DFT results

Compound	Space group	Case	Theory	Result	measured
Al5AsP4	I-4m2	under 3 GPa pressure	PBEsol+D3	theoretical minimum direct energy gap 1.463 eV	-
GaBNP	P3m1	-3.6% biaxial strain in the (0001) plane	PBE0@PBE	theoretical minimum direct energy gap 2.023 eV	-
BaHfP2O8	C2/m	+1.5% uniaxial strain along [001], other dimensions held	optB88-vdW	theoretical minimum direct energy gap 5.108 eV	-
K2AgSbO4	I-4	-2% biaxial strain in the (001) plane	DFT-LDA	theoretical minimum direct energy gap 0.675 eV	-
K2SiCl6	Fm-3m	-	DFT (r2SCAN)	theoretical minimum direct energy gap 3.561 eV	-
CaMg2Se3	Immm	-	GW (G0W0 from r²SCAN)	theoretical minimum direct energy gap 3.728 eV	-
S3SeZr2	Pm	-	DD-PBE0	theoretical minimum direct energy gap 1.531 eV	-
SrBiAsO6	P312	-	DFT (PBEsol)	theoretical minimum direct energy gap 1.802 eV	-
Cs2SrSnCl6	Fm-3m	-	DD-RSH-CAM	theoretical minimum direct energy gap 5.823 eV	-
zinc-blende SZn	F-43m	-	hybrid DFT (HSE06)	theoretical minimum direct energy gap 3.386 eV	band gap 3.67 eV (zinc-blende, 298 K, direct, optical absorption)
LiGeP	R3m	-	r²SCAN+rVV10	theoretical minimum direct energy gap 1.772 eV	-
MgZn3S2Te2	C2	+1.6% uniaxial strain along [100]	hybrid DFT (HSE06)	theoretical minimum direct energy gap 2.619 eV; strain energy E_s 1.100 meV per atom; axial stress under uniaxial loading (tensile positive) 0.891 GPa	-
H6Li2MgZn	R3	under 12 GPa pressure	r²SCANh	theoretical minimum direct energy gap 4.664 eV	-
Mg2S5Zn3	I4/mmm	-	TASK	theoretical minimum direct energy gap 2.492 eV	-
Cl6CsInK2	R3	(0001) biaxial strain, ε = -1%	SG4	theoretical minimum direct energy gap 3.983 eV	-
Cd4HgSSe4	R3m	(0001) biaxial strain, ε = +1.6%	DD-r²SCANH	theoretical minimum direct energy gap 1.122 eV	-